First-principles data

When the reaction O-[C4H12NSi]* + Mo(NMe2)4 → O-Mo(NMe2)3* + [C4H12NSi]NMe2 (Mo(NMe2)4 = tetrakis(dimethylamido)molybdenum) at a full inhibitor layer of bis(dimethylamino)dimethylsilane (bound by SiMe2(NMe2)2 + H* → SiC4H12N* + C2H7N; 2.1 per nm²), less one molecule per cell, on a-SiO2 slab with 4.1 surface OH per nm² (lateral cell area 1.45 nm², under 10 Pa of gas) is calculated with transition-state theory on optB88-vdW//r2SCAN+rVV10 (remark: not checked against measurements; an unconfirmed saddle; one patch of a glass that a learned potential made; the reference layer relaxed to a lower form; the slab has a lower form; with estimated vibrations), the log10 of the site-normalised net rate (s⁻¹) at 150 °C, parallel reactions not considered is -17.0, the log10 of the site-normalised net rate (s⁻¹) at 250 °C, parallel reactions not considered is -14.5 and the log10 of the site-normalised net rate (s⁻¹) at 350 °C, parallel reactions not considered is -12.7.
When the reaction O-H* + Hf(OiPr)4 → O-Hf(OiPr)3* + iPrOH (Hf(OiPr)4 = tetraisopropoxohafnium) on TiN(111), with a full layer of O in the places of the next N, and H on one O in three (1.62 nm² cell) is calculated with RPBE//r2SCAN+rVV10 (remark: not checked against measurements), the reaction energy to the adsorbed products, relative to the separated reactants is 0.10 eV, the reaction energy from the separated reactants to the separated products is 0.17 eV and the reaction energy for desorption of the gaseous product is 0.07 eV.
When the reaction C4H9S* → C4H8 + S* + H* at a full inhibitor layer of butanethiol (bound by BuSH → C4H9S* + H*; 0.8 per nm²) on clean amorphous HfO2 (supercell area of 1.19 nm²) is calculated with optB88-vdW//r2SCAN+rVV10 (remark: r2SCAN+rVV10 missed its lab check on layers' densities and losses; one patch of a glass that a learned potential made), the energy barrier to reaction is 2.31 eV, the reaction energy with products adsorbed is 0.75 eV, the reaction energy to the separated products is 1.36 eV and the reaction energy for desorption of the gaseous product is 0.62 eV.
When the reaction O-[C3H9Si]* + Ru(EtCp)2 → O-Ru(EtCp)* + [C3H9Si]EtCp (Ru(EtCp)2 = bis(ethylcyclopentadienyl)ruthenium) at a full inhibitor layer of (dimethylamino)trimethylsilane (bound by SiMe3(NMe2) + H* → SiC3H9* + C2H7N; 2.5 per nm²), less one molecule per cell, on amorphous Si2N2O (1.7 NH2/nm², 3.4 OH/nm², 3.4 NH/nm²) (supercell area of 1.18 nm²) is calculated with rev-vdW-DF2//r2SCAN+rVV10 (remark: not checked against measurements; a higher saddle may lie on the way; from a constrained structure, not a true saddle; its edge-sharing tetrahedra may be unusually reactive; one patch of a glass that a learned potential made; the slab has a lower form), the TS energy relative to separated reactants is 3.36 eV and the surface reaction barrier starting from the adsorbed state is 4.00 eV.
We ran r2SCAN+rVV10 on the reaction Rh(acac)3 → C15H20O6Rh* + H* (by C-H scission; Rh(acac)3 = tris(acetylacetonato)rhodium) on bare (111) face of copper (supercell area of 1.48 nm²) (remark: this method missed its lab check on barriers) and found that its TS energy relative to separated reactants is -0.32 eV.
When the reaction Ru(EtCp)2 → C14H17Ru* + H* (by C-H scission; Ru(EtCp)2 = bis(ethylcyclopentadienyl)ruthenium) at a full inhibitor layer of butyl(dimethylamino)dimethylsilane (bound by SiMe2(nBu)(NMe2) → SiC8H20N* + ½ H2; 1.9 per nm²), less one molecule per cell, on bare (0001) face of ruthenium (lateral cell area 1.57 nm², under 10 Pa of gas) is calculated with transition-state theory on rev-vdW-DF2//r2SCAN+rVV10 (remark: not checked against measurements; an unconfirmed saddle; the inhibitors move aside, over an unknown barrier; with estimated vibrations), the log10 of the site-normalised net rate (s⁻¹) at 150 °C, parallel reactions not considered is 0.5, the log10 of the site-normalised net rate (s⁻¹) at 250 °C, parallel reactions not considered is 0.1 and the log10 of the site-normalised net rate (s⁻¹) at 350 °C, parallel reactions not considered is -0.2.
When the reaction SiH3(NiPr2) → SiH2(NiPr2)* + H* (SiH3(NiPr2) = (diisopropylamino)silane) at a full inhibitor layer of aniline (bound by aniline → C6H6N* + ½ H2; 2.7 per nm²), less one molecule per cell, on bare (110) face of tungsten (lateral cell area 1.48 nm², under 10 Pa of gas) is calculated with transition-state theory on rev-vdW-DF2//r2SCAN+rVV10 (remark: not checked against measurements; assumes that the H is carried off; with estimated vibrations), the log10 of the site-normalised net rate (s⁻¹) at 150 °C, parallel reactions not considered is 4.3, the log10 of the site-normalised net rate (s⁻¹) at 250 °C, parallel reactions not considered is 4.3 and the log10 of the site-normalised net rate (s⁻¹) at 350 °C, parallel reactions not considered is 4.3.
When the reaction O-H* + MoO2Cl2 → O-MoO2Cl* + HCl at a full inhibitor layer of (dimethylamino)dimethyl(3,3,3-trifluoropropyl)silane (bound by SiMe2(C2H4CF3)(NMe2) + H* → SiC5H10F3* + C2H7N; 1.8 per nm²), less one molecule per cell, on amorphous Al2O3 with 7.2 OH per nm² (1.11 nm² cell) is calculated with r2SCAN+rVV10 (remark: not checked against measurements; one patch of a glass that a learned potential made; the slab has a lower form), the TS energy relative to separated reactants is -0.67 eV, the surface reaction barrier starting from the adsorbed state is 0.85 eV, the reaction energy to the adsorbed products, relative to the separated reactants is -0.90 eV and the reaction energy from the separated reactants to the separated products is -0.72 eV.
When the reaction N-H* + RuCp2 → N-Ru(C5H5)* + CpH (RuCp2 = bis(cyclopentadienyl)ruthenium) on amorphous Si3N4 with 4.3 F and 4.3 NH per nm² (1.16 nm² cell) is calculated with ωB97M-V//r2SCAN+rVV10 (remark: r2SCAN+rVV10 missed its lab check on barriers; a higher saddle may lie on the way; its edge-sharing tetrahedra may be unusually reactive; one patch of a glass that a learned potential made; the slab has a lower form), the surface reaction barrier starting from the adsorbed state is 2.87 eV and the TS energy relative to separated reactants is 2.12 eV.
We ran r2SCAN+rVV10 on HfCl4 adsorbed on a full inhibitor layer of pyridine (bound by pyridine → C5H4N* + H*; 2.0 per nm²) on amorphous MoO3 with an OH density of 4.1 nm⁻², as a model of native Mo oxide (supercell area of 1.46 nm²) (remark: not checked against measurements; its electronic state is in doubt; one patch of a glass that a learned potential made) and found that its E_ads of the molecule (negative = bound) is -2.01 eV.
When the reaction MoO2Cl2 → MoO2Cl* + Cl* at a full inhibitor layer of aniline (bound by aniline → C6H6N* + ½ H2; 3.9 per nm²), less one molecule per cell, on (2×1) oxygen-covered Mo(110) surface (½ ML in threefold sites) (supercell area of 1.82 nm²) is calculated with rev-vdW-DF2//r2SCAN+rVV10 (remark: not checked against measurements; a higher saddle may lie on the way; the inhibitors move aside, over an unknown barrier), the TS energy relative to separated reactants is -0.18 eV, the surface reaction barrier starting from the adsorbed state is 1.43 eV and the ΔETS, inhibited minus uninhibited surface, each at its best site is 1.52 eV.